r2SCAN predicts that an O atom (neighbours Ga at 1.80 Å (which has 4 O), Ga at 1.85 Å (4 O), Ga at 2.30 Å (4 O); 2.71 Å from the defect) at an O vacancy (charge +1; the missing O was bonded to 2 Ga and 1 Zn; nearest metals Ga at 1.7 Å, Ga at 2.5 Å, Zn at 2.6 Å, Ga at 2.9 Å and Ga at 3.5 Å) in amorphous In-Ga-Zn oxide (In:Ga:Zn = 1:4:1) (remark: not checked against measurements; a learned potential made the glass; it may ionize in a larger cell; this form is never the stable one in HSE06) has a one-third of the trace of the ¹⁷O hyperfine tensor of -122 MHz, a ¹⁷O hyperfine coupling Axx (smallest-magnitude principal value) of -117 MHz, a ¹⁷O HFC tensor principal value of intermediate magnitude of -117 MHz and a ¹⁷O hyperfine tensor eigenvalue of greatest magnitude of -133 MHz. r2SCAN on HSE06 geometries predicts that substitutional rhodium on the titanium site in rutile titanium dioxide (charge 0, spin 1/2, about C2h symmetry, nucleus: Ti with 6 O at 1.92 to 1.99 Å, 3.58 Å from the atom with the most spin, mean of 4 alike) has an atomic spin population (Voronoi partitioning) of 0.001 electrons. ωB97M-V/SMD//B3LYP-D4 predicts that the aqueous oxidation of the In-As bond of In(OH)2(H2O)-AsH2 (a cluster model of InAs) by H2O2 (4 further explicit waters, etchant at 1 mol/L, multistep oxidation) (remark: this method missed its lab check; B3LYP-D4 and ωB97M-V disagree, so the saddle may be misplaced; probably too high, as this functional overestimates saddles with a long O-O bond; the metal has fewer neighbors than in many solids, so may react far more easily than its film; the metal may hold too few waters; ωB97M-V's barriers on metals are below measured ones) has an in vacuo electronic energy contribution to the free energy of activation at 25 °C of 152.5 kJ/mol, a continuum solvation component of the Gibbs free energy barrier at 25 °C of -15.7 kJ/mol, a zero-point component ΔE_ZPE of the Gibbs activation energy at 25 °C of -10.7 kJ/mol, a ΔH_therm contribution to ΔG‡(25 °C) of 2.6 kJ/mol and a contribution of the entropy of activation to ΔG‡ at 25 °C (−TΔS‡) of -5.0 kJ/mol. HSE06 on r2SCAN geometries gives an O atom (of a hydroxyl; neighbours Zn at 1.98 Å (which has 4 O), In at 2.17 Å (6 O), Zn at 2.19 Å (5 O); H at 1.013 Å; 1.01 Å from the defect) at interstitial H (charge +1; as a hydroxyl; nearest metals Zn at 2.4 Å, Zn at 2.5 Å, In at 2.5 Å, Ga at 2.7 Å and In at 2.7 Å) in amorphous In-Ga-Zn oxide (In:Ga:Zn = 2:1:3) (remark: such values missed their lab check; a learned potential made the glass; includes a lasting rearrangement of the glass) a C_Q (e²qQ/h) of ¹⁷O of 4.80 MHz and an EFG asymmetry parameter η of 0.14. ωB97X-D3(BJ) predicts that gaseous CoCp(CO)(CNMe)⁻ (doublet, anion of: carbonyl(cyclopentadienyl)(methyl isocyanide)cobalt) has a ZPE correction of 3.700 eV. transition-state theory on r2SCAN+rVV10 gives the reaction Y-O-H* + InMe3 → Y-O-InMe2* + CH4 (next cycle's ligand exchange; following O-H* + YCp3 → O-Y(C5H5)2* + CpH and then O-Y(C5H5)2* + H2O → O-Y(C5H5)(OH)* + CpH and then O-Y(C5H5)(OH)* + H2O → O-Y(OH)2* + CpH; the grafted Y is bonded to three O and one OH of the surface) on α-cristobalite SiO2(101) surface with 4.9 single silanol groups/nm² (cell area 1.63 nm²) (remark: this method missed its lab check on barriers; a surface group had already gained or lost an atom, unlike in the equation; the reference surface relaxed to a lower form; the starting fragment isn't quite the equation's) a decadic logarithm of the rate of passage over the barrier (s⁻¹ per empty site) starting from gas at 1 Torr and 200 °C of 0.9, a decadic logarithm of the rate of passage over the barrier (s⁻¹ per empty site) starting from gas at 1 Torr and 300 °C of 0.7, a decadic logarithm of the rate of passage over the barrier (s⁻¹ per empty site) starting from gas at 1 Torr and 400 °C of 0.5, a log10 of the first-order rate constant in s⁻¹ for barrier crossing from the adsorbed state at 100 °C of -2.1, a log10 of the first-order rate constant in s⁻¹ for barrier crossing from the adsorbed state at 200 °C of 1.1 and a log10 of the first-order rate constant in s⁻¹ for barrier crossing from the adsorbed state at 300 °C of 3.2. r2SCAN predicts that an O atom (bonded to 2 In and 2 Zn; 3.35 Å from the defect) at an O vacancy (charge +2; the missing O was bonded to 2 In and 2 Zn; nearest metals Zn at 2.3 Å, In at 2.4 Å, In at 2.4 Å, Zn at 2.7 Å and In at 3.8 Å) in amorphous indium zinc oxide with an atomic In:Zn ratio of 5:1 (remark: not checked against measurements; a learned potential made the glass; without the cell's charged background, about 0.2 eV higher per unit of positive charge; with the core hole its sign may differ) has an O 1s binding energy shift in the initial-state approximation, relative to the O mean in the pristine film of 1.01 eV and an initial-state oxygen 1s core-electron binding energy minus that of the same atom without the defect of 0.42 eV. r2SCAN gives Gd-doped antipolar orthorhombic Pbca HfO2 with 6.25% Gd on the cation sites and 1.56% charge-compensating O vacancies on the O sites (in-plane lattice fixed to the polar phase's (111) plane at +3% biaxial strain, most stable orientation of this phase, one Hf30Gd2O63 special quasirandom structure) (remark: not checked against measurements) an energy difference from the polar Pca2_1 film, E − E_film(Pca2_1) of -1.9 meV per formula unit. r2SCAN gives substitutional nitrogen on the oxygen site complexed with substitutional tantalum on the hafnium site in monoclinic hafnium oxide in P21/c, monoclinic (O site type: 3 × Hf at mean 2.08 Å, spin polarization 1 μB at q = +3 and 0 μB at q = +2, metastable minimum used for q = +2) (remark: one charge is never the lowest (negative U); the pair isn't bound at some charges; the host also self-traps holes; such barriers missed their lab check, and real ones can be far lower) an Eb,p (classical, CC diagram, q = +2 before capture) of 0.01 eV and a Marcus barrier for hole capture in charge state +2 of 0.01 eV. r2SCAN+rVV10 predicts that polar orthorhombic (Pca21) ZrO2 with V on 3.12% of the cation sites and N on 1.56% of the anion sites (stress-free, one quasi-random Zr31VO63N cell, single domain, axis 1 the long one and 3 along the polarization as counted from fluorite) (remark: not checked against measurements) has a piezoelectric strain constant d31 of -4.1 pm/V, a piezoelectric strain constant d32 of -3.4 pm/V, a piezoelectric strain constant d15 of -4.2 pm/V and a piezoelectric strain constant d24 of 8.6 pm/V. r2SCAN predicts that InAs (indium arsenide) in F-43m, cubic (shear plane (111), shear direction [11-2], isotropic tension held at 2 GPa, remaining stresses relaxed, with the hydrostatically expanded crystal as the stress and strain reference) has a lowest phonon frequency at 35% shear strain (small-supercell wavevectors, translational modes excluded, negative if imaginary) of 1.08 THz. optB88-vdW//rev-vdW-DF2 predicts that SiH3CH3 adsorbed on Si-terminated MnP-type RhSi(011) (axes b < a < c) precovered with 8.8 CH3 per nm² (supercell area of 1.58 nm²) (remark: the same calculation in rev-vdW-DF2 missed its lab check on clean surfaces; the layer rearranges into a lower form than its reference; the search may have missed a lower arrangement of the layer) has a binding energy to the surface (negative if bound) of -0.34 eV.